First-principles data

Crystal  Symmetry  System  Method  Remark  Result  measured
Ag<sub>2</sub>GaFeTe<sub>4</sub>  I-4  -  DFT-LDA  -  E<sub>f</sub> -0.02 eV/atom  -
ordered Sn<sub>0.2</sub>Si<sub>0.8</sub>C  I-4m2  -  DFT-LDA  doubtful: it includes the strain energy of another functional's geometry  E<sub>f</sub> 0.00 eV/atom  -
Sc<sub>2</sub>ZnSiO<sub>6</sub>  P2<sub>1</sub>/c  -  GGA-PBEsol  -  shortest O nearest-neighbour distance 1.770 Å; longest O–X distance (X = first-shell neighbor) 1.815 Å  -
Ca<sub>3</sub>SiSe  P3m1  -  PET-OMat-S (machine-learned potential)  without LO-TO splitting  ω<sub>max</sub>(Γ) 325 cm⁻¹  -
ZrCo<sub>6</sub>Si<sub>6</sub>  P6/mmm  -  BLYP  -  computed E<sub>g</sub> 0.00 eV  -
AlBN<sub>2</sub>  P-6m2  -  DFT-LDA  -  E<sub>f</sub> -0.74 eV/atom  -
ordered GaTe<sub>0.5</sub>Se<sub>0.5</sub>  R3m  -  MACE-MPA-0+D3(BJ) (machine-learned potential)  -  E<sub>f</sub> -0.45 eV/atom  -
Al<sub>3</sub>PAsSb  Cm  -  GGA-PBE  doubtful  hole conductivity effective mass (directional harmonic mean) 0.410 m₀  -
Mn3Ge  P63/mmc  -  GGA-PBE  -  volume per atom 12.1 Å³/atom  -
titanium orthosilicate  Cc  -  MACE-MPA-0 (machine-learned potential)  -  E<sub>f</sub> -3.05 eV/atom  -
zinc-blende GaP  F-43m  -  DFT-LDA  -  average high-frequency dielectric constant 10.89; long-wavelength index of refraction (isotropic average) 3.300; optical anisotropy Δn (n<sub>e</sub> − n<sub>o</sub>) 0.000  electronic permittivity 9.07 (zincblende, 300 K), refractive index 3.2 (298 K)
ordered Ge<sub>1.5</sub>Si<sub>1.5</sub>N<sub>4</sub>  C2  -  PET-OMAD-S (machine-learned potential)  -  bulk modulus 221 GPa  -
BiTaC2  P63mc  -  LAK  doubtful  mean density of states in a window of roughly ±0.2 eV centred on E<sub>F</sub> 0.146 states/eV per atom  -
VAsCl  Amm2  -1.5% (100) biaxial strain  vdW-DF  doubtful  maximum site-projected spin moment 1.167 μB  -
Cs2SiF6  Fm-3m  at 2.5 GPa  GGA-PBEsol  -  computed E<sub>g</sub>^dir 7.689 eV  -
AuCrSiO<sub>4</sub>  Pnma  -  r2SCAN meta-GGA  -  maximum site-projected spin moment 2.890 μB  -
Cu<sub>3</sub>Ag<sub>3</sub>Sn<sub>2</sub>  P4mm  -4.5% (001) biaxial strain  r²SCAN+D3(BJ)-ATM  -  mean density of states in a window of roughly ±0.2 eV centred on E<sub>F</sub> 0.254 states/eV per atom  -
KCdSb  P4/nmm  -  AM05  doubtful  lowest zone-center optical phonon frequency (negative if imaginary) 37.16 cm⁻¹  -
ScRh<sub>6</sub>C<sub>2</sub>S<sub>2</sub>  Pm  +1% (100) biaxial strain  GGA-PBEsol  -  cell parameter a 6.646 Å; cell parameter along the b axis 3.275 Å; lattice parameter c 7.162 Å; D<sub>calc</sub> 8.635 g/cc; mean nearest-neighbor separation 2.091 Å; shortest Sc nearest-neighbour distance 2.432 Å  -
InGaSeTe  Cm  -1.5% (100) biaxial strain  MACE-MPA-0 (machine-learned potential)  -  volume per atom 25.7 Å³/atom  -
GaScO<sub>3</sub>  R-3c  -  GGA-PBEsol  -  E<sub>f</sub> -2.67 eV/atom  -
Li<sub>2</sub>MnF<sub>5</sub>  C2/c  +2% strain applied along the [010] axis  CHGNet 0.3.0 (machine-learned potential)  not the ground state  strain energy per atom 0.722 meV atom⁻¹; uniaxial normal stress (compression negative) 0.948 GPa  -
Ti<sub>2</sub>NbN<sub>3</sub>  C2/m  C2/m chemical order, 50% hetero-pairs  r2SCAN meta-GGA  -  volume per atom 9.9 Å³/atom  -
vanadium diselenide  P-3m1  -  LDA (VWN)  not the ground state  total magnetic moment per atom 0.00 μ_B/atom  -